DFT results

Ti3Ir2In3(20-21) slab (#189); r2SCAN; γ_surf 1.66 J m⁻²
Hf3SnO8 (P-1), (010) surface; r2SCAN; γ_surf 1.51 J m⁻²
CuHg2BS4(110) slab (#82); r2SCAN; γ_surf 0.34 J m⁻²
Zn2Al2O5(10-11) slab (#160); r2SCAN; γ_surf 1.41 J m⁻²